- cubic La2O3(110) on orthorhombic CaSnO3(001): r²SCAN+rVV10 with HSE06 band edges barrier height for holes going from La2O3 to CaSnO3 0.468 eV, barrier height for electrons going from CaSnO3 to La2O3 1.17 eV
- P-3m1 Ge2Sb2Te5(0001) on C2/m AlNbO4(001): r²SCAN+rVV10 work of separation (WoS) 0.287 J/m^2, minimum interfacial distance 3.43 angstrom, interface dipole potential 0.00455 eV
- Ti4N3 [R-3m]: r2SCAN density 5.19 g cm⁻³, energy above the convex hull of competing phases 21 meV per atom, cohesive energy 6.48 eV atom⁻¹, DOS(E_F) 0.50 per eV per atom
- V3Ge(100)/Si2CN4(100) stack: r²SCAN+rVV10 with HSE06 band edges (remark: this method failed a lab check: a barrier's change between two metals on one substrate) n-type barrier height 2.81 eV, p-type barrier height 2.96 eV
- AlP/Hg0.125Mg0.875S heterojunction on a (110) AlP0.875Sb0.125 substrate: HSE06 with spin–orbit coupling (remark: this method failed a lab check: barrier for electrons) barrier height for electrons going from AlP to Hg0.125Mg0.875S 0.0112 eV
- zinc-blende GeSi: r2SCAN enthalpy of formation 0.01 eV atom⁻¹
- Ir(001)/Zr-terminated SrZrO3(010) stack: r²SCAN+rVV10 (remark: this method failed a lab check: a work of adhesion's change between two substrates) interfacial cleavage energy 1.75 J/m^2, min(W_sep, 2γ_metal) 1.75 J/m^2, wetting angle 120 °
- Sc dissolved in Cu at 450 K: r2SCAN free energy of solute segregation to grain boundaries -0.858 eV, E_seg at the most stable site -0.983 eV, ΔV per solute atom 9.34 Å³